First-principles data

Q: What does r2SCAN give for a Sc3Fe7B2(01-15) slab (R-3m)?
A: The work function is 3.71 eV.

Task: estimate the r2SCAN result for a Ti2Al(11-24) slab (P63/mmc).
Answer: work function 3.92 eV

Q: What does r2SCAN give for an Ir2Ge3(11-23) slab (R-3c)?
A: The work function is 4.66 eV.

Task: estimate the r2SCAN result for a Na2AuBi2(10-1) slab (C2/m).
Answer: work function 3.54 eV

Task: estimate the r2SCAN result for the (11-20) surface of Ag6VF12 (R-3).
Answer: work function 6.22 eV

Q: What does r2SCAN give for a Zr4Zn2O(100) slab (C2/m)?
A: The work function is 3.86 eV.

Q: What does r2SCAN give for the (201) surface of Cu2Au5 (C2/c)?
A: The work function is 5.08 eV.

Q: What does r2SCAN give for a Fe3Al2B2(111) slab (Cmmm)?
A: The work function is 4.75 eV.

Task: estimate the r2SCAN result for a LaPdAu(101) slab (Cmcm).
Answer: work function 3.18 eV

Q: What does r2SCAN give for a Fe5SiB2(001) slab (I4/mcm)?
A: The work function is 4.69 eV.

Q: What does r2SCAN give for a La5Sb4S(310) slab (I4/m)?
A: The work function is 3.32 eV.

Task: estimate the r2SCAN result for a La2Ni2Ge(010) slab (Immm) (spin polarization neglected).
Answer: work function 3.41 eV

Task: estimate the r2SCAN result for a Dy3Ir7B2(01-15) slab (R-3m).
Answer: work function 3.99 eV

Task: estimate the r2SCAN result for a Hf2CoIn(001) slab (C2/m) (spin polarization neglected).
Answer: work function 4.35 eV

Task: estimate the r2SCAN result for the (114) surface of Pd5Au2Sn (I4/mmm).
Answer: work function 5.01 eV

Q: What does r2SCAN+D4 give for an Au2Bi(331) slab (Fd-3m)?
A: The work function is 4.53 eV.